Computed values

gaseous Ru(allyl)I(CO)3 (name: (allyl)tricarbonyliodoruthenium) was studied in binary-encounter-Bethe (BEB) theory on Hartree-Fock orbitals with an ωB97M-V threshold (remark: not checked against measurements; Hartree-Fock's electronic state may differ from DFT's), where its 70 eV total electron ionisation (EI) cross-section equals 24.4 Å², its 100 eV total electron ionisation (EI) cross-section equals 23.9 Å², its 200 eV total electron ionisation (EI) cross-section equals 19.3 Å², its 500 eV total electron ionisation (EI) cross-section equals 11.5 Å² and its 1000 eV total electron ionisation (EI) cross-section equals 7.05 Å².